Computed values

Task: estimate the HSE06 result for Zn on Al's site in alpha-Al2O3 (space group R-3c) (charge +1, spin 1, about C3 symmetry, nucleus: O with 3 Al at 1.90 to 1.99 Å and 1 Zn at 2.08 Å, with the most spin, mean of 3 alike).
Answer: isotropic ¹⁷O hyperfine coupling a -15.8 MHz, axial ¹⁷O hyperfine coupling b (A∥ = a + 2b) -29.3 MHz, quadrupole coupling eQVzz/h of ¹⁷O -6.49 MHz, field-gradient asymmetry η 0.42, net spin on the atom (in its Voronoi cell) 0.355 electrons and net s spin on the atom (in its PAW sphere) 0.007 electrons

Task: estimate the HSE06 result for hafnium-site cobalt in m-HfO2 (charge 0, spin 5/2, about C1 symmetry, nucleus: O with 2 Hf at 2.01 to 2.02 Å and 1 Co at 2.06 Å, 2.06 Å from the atom with the most spin) (remark: a lower, rearranged state exists).
Answer: isotropic ¹⁷O hyperfine coupling a -10.9 MHz, axial ¹⁷O hyperfine coupling b (A∥ = a + 2b) -4.34 MHz, quadrupole coupling eQVzz/h of ¹⁷O -1.66 MHz, field-gradient asymmetry η 0.66, net spin on the atom (in its Voronoi cell) 0.126 electrons and net s spin on the atom (in its PAW sphere) 0.007 electrons

Q: What does PBEsol on HSE06 geometries give for C on O's site in monoclinic ZrO2 (space group P21/c) (charge -1, spin 1/2, on the O site with 4 Zr at a mean 2.21 Å, about C1 symmetry, nucleus: O with 4 Zr at 2.14 to 2.28 Å, 2.68 Å from the atom with the most spin) (remark: this charge is never the stable one)?
A: The isotropic ¹⁷O hyperfine coupling a is -4.06 MHz, the axial ¹⁷O hyperfine coupling b (A∥ = a + 2b) is -4.75 MHz, the quadrupole coupling eQVzz/h of ¹⁷O is -0.85 MHz and the net spin on the atom (in its Voronoi cell) is 0.028 electrons.

Q: What does PBEsol on HSE06 geometries give for an oxygen self-interstitial adjacent to an oxygen self-interstitial in beta-Ga2O3 (charge +1, spin 1/2, about C1 symmetry, nucleus: O with 1 O at 1.31 Å and 2 Ga at 2.03 to 2.08 Å, 1.31 Å from the atom with the most spin) (remark: this charge is never the stable one)?
A: The isotropic ¹⁷O hyperfine coupling a is -20.4 MHz, the axial ¹⁷O hyperfine coupling b (A∥ = a + 2b) is -62.3 MHz, the quadrupole coupling eQVzz/h of ¹⁷O is -12.6 MHz and the net spin on the atom (in its Voronoi cell) is 0.353 electrons.